Computed values

hybrid DFT (HSE06) gives ZnCdHgSe₂Te in Cm a computed band-gap energy of 0.4 eV.
optB86b-vdW predicts that SbTe5 in P2/m (+1% biaxial strain in the (001) plane) has a computed band-gap energy of 0.0 eV.
DFT-PBEsol predicts that SrCu₃O₄ in Cmmm (-1.5% [010] uniaxial strain) has a computed band-gap energy of 0.0 eV.
r²SCAN0 predicts that Al2SeS in Cm has a computed band-gap energy of 3.1 eV.
DFT-PBEsol predicts that Zr3Al in Pmmn (on the lattice of Zr3Sn) has a computed band-gap energy of 0.0 eV. When unstrained Zr3Al (Pm-3m) is measured, the band gap is 0 eV (a metal, no gap).
DFT (LDA) predicts that Mg₂ZnO₃ in P4₂/mmc has a computed band-gap energy of 2.0 eV.
r²SCAN+D3(BJ)-ATM predicts that WSeCl₄ in P1̄ has a computed band-gap energy of 1.7 eV.
hybrid DFT (HSE06) gives CuAl₂SeTe₃ in P1 a computed band-gap energy of 0.0 eV.
hybrid DFT (HSE06) gives TaCoSn in F-43m (on the lattice of VCoSn) a computed band-gap energy of 1.6 eV.
DFT-PBEsol gives In₂AlGaSbAs₃ in Cm a computed band-gap energy of 0.0 eV.
hybrid DFT (HSE06) predicts that GaAl5P5As in Cm has a computed band-gap energy of 2.2 eV.
TASK predicts that MgCdSSe in P3m1 ((0001) biaxial strain, ε = -1%) has a computed band-gap energy of 3.1 eV.